DFT results

HSE06 hybrid DFT run on Pt₂Ag(100) slab (No. 11), 8.1 Å thick film finished: work function = 4.77 eV